r2SCAN run on ScHfSn (space group P4/nmm) finished: computed band gap = 0.00 eV
r2SCAN run on SrFe2NAs (space group Cmcm), (100) surface, 3.9 Å film finished: computed band gap = 0.00 eV